DFT results

We ran optB88-vdW//rev-vdW-DF2 on the reaction Ru(tmm)(CO)3* + O* → Ru(CH2C(CH)CH2)(CO)3* + OH* on Ru(10-15) precovered with 8.9 O per nm² (1.69 nm² cell, tmm: trimethylenemethane) (remark: the same calculation in rev-vdW-DF2 missed its lab check on clean surfaces' barriers; the layer has a lower arrangement that the search missed; the barrier may be far too high, as the path may not begin at the reactant's lowest pose; the layer rearranges into a higher form than its reference, and a lower one may exist; the search may have missed a lower arrangement of the layer; the clean surface's cell may differ in width; the clean surface's value is doubtful) and found that its coverage-induced shift of the transition-state energy from its clean-surface value, both relative to the gas phase is 2.87 eV.

When the surface reaction RuF5(ads) + AlH2(ads) → RuF4(ads) + AlH2F(ads) on Al/Ru-terminated RuAl(110) is calculated with optB88-vdW//rev-vdW-DF2 (remark: this method puts whole depositions too far uphill), the reaction energy at infinite separation of the adsorbed species is -2.51 eV.

When an O atom (neighbours Ga at 1.81 Å (which has 4 O), Zn at 1.99 Å (4 O), In at 2.26 Å (5 O); 2.53 Å from the defect) at an O vacancy holding two H (charge 0; as two H on metals; the missing O was bonded to 1 In, 1 Ga and 1 Zn; nearest metals Zn at 2.1 Å, Ga at 2.2 Å, In at 2.6 Å, Ga at 2.8 Å and Zn at 3.1 Å) in amorphous InGaZnO_x (In/Ga/Zn molar ratio 1/4/1) is calculated with LAK ΔSCF on r²SCAN geometries (remark: not checked against measurements; a learned potential made the glass), the O 1s core-level binding energy shift relative to the O average in the defect-free film is -0.72 eV.

When Al(CH3)3 adsorbate on Al/Ni-terminated NiAl(110) with a preadsorbed Me-amd density of 3.0 nm⁻² (1.64 nm² cell, Me-amd: N,N'-dimethylacetamidinate) is calculated with optB88-vdW//rev-vdW-DF2 (remark: the same calculation in rev-vdW-DF2 missed its lab check on clean surfaces; the clean surface's cell may differ in width; it binds differently on the clean surface), the change in E_ads with respect to the pristine surface (positive = less strongly bound) is 0.33 eV.

We ran LAK on r²SCAN geometries on an O atom (bonded to 2 Ga and 1 Zn; 2.91 Å from the defect) at an O vacancy (charge 0; the missing O was bonded to 3 Ga; nearest metals Ga at 1.6 Å, Ga at 1.7 Å, Zn at 3.4 Å, Zn at 3.4 Å and Ga at 3.5 Å) in amorphous Ga-Zn oxide (Ga:Zn = 2:1) (remark: such values missed their lab check; a learned potential made the glass; includes a lasting rearrangement of the glass) and found that its ¹⁷O C_Q is -4.44 MHz.

We ran HSE06 on Se on As's site next to a vacancy of Ga in zinc-blende GaAs (space group F-43m) (charge -1, spin 1/2, about Cs symmetry, nucleus: As with 4 Ga at 2.45 to 2.47 Å, 4.16 Å from the atom with the most spin, mean of 2 alike) (remark: probably depends on the cell's size; the isotropic part lacks core polarization; in a test radical the isotropic part was over 25% off the all-electron value) and found that its ⁷⁵As isotropic hyperfine coupling constant a_iso is 6.26 MHz and its ⁷⁵As dipolar hyperfine coupling A_dip (A∥ = A_iso + 2A_dip) is 8.83 MHz.

When an O atom (bonded to 2 In and 1 Zn at 1.94 to 2.08 Å) in amorphous In-Zn oxide (In:Zn = 5:1) (defect-free, quenched sample 3) is calculated with LAK on r²SCAN geometries (remark: such values missed their lab check; a learned potential made the glass), the ¹⁷O C_Q is 3.69 MHz.

We ran r²SCAN+rVV10 on the band of the bend of OH bonded to Ga and In (the highest in wavenumber of 4 such; one mode per cell) at the reacting site before the step O-H* + MoO2Cl2 → O-MoO2Cl* + HCl on amorphous InGaZnO4 with 6.9 OH per nm² (1.2 nm² cell) (remark: not checked against measurements; one small patch, and a learned potential made the glass) and found that its infrared band strength per cell for out-of-plane polarisation is 8.3 km/mol.